* Cl substituting for Si at the coincidence interface of Si-terminated NiSi2(111) with Ta-terminated WC-type TaN(0001), one solute atom per 0.88 nm², matched at 7:12 surface cells, rotated by 10.9°, TaN strained by -1% and -1%: r²SCAN (remark: this method missed its lab check; an idealized interface, with no sites tried inside the TaN; the host has moments that may be an artifact; the conductor would break within itself first) Rice-Wang change in work of separation per solute atom, solute on the NiSi2 fracture surface (negative if embrittling) -1.96 eV, change in work of separation per unit area, solute on the NiSi2 fracture surface -0.36 J/m²